Computed values

Task: estimate the HSE06 ΔSCF on r2SCAN+rVV10 geometries result for an I atom (in I3Si; bonded to Si, and to Hf of the surface) of reacted SiI4 (split into I3Si (on Hf and O) and I (on Hf)) on (-111)-oriented monoclinic HfO2 after surface hydroxylation (2.3 × 10¹⁴ terminal and 2.3 × 10¹⁴ bridging OH groups/cm²) (coverage = 0.76/nm2) (remark: its lab check passed, but had no case like this; other products may be lower).
Answer: BE(I 3d5/2) relative to E_vac of the surface prior to adsorption (single-line experimental calibration) 625.71 eV